Calculated properties

## Gd2S2Se (Pnma)
PBE+U results
total magnetic moment per atom: 0.0 μB per atom